## La2Pt3Ga4Sn [No. 115]
r²SCAN results
reflectance at 450 nm: 50 %
reflectance at 550 nm: 50 %
reflectance at 633 nm: 56 %
reflectance at 650 nm: 57 %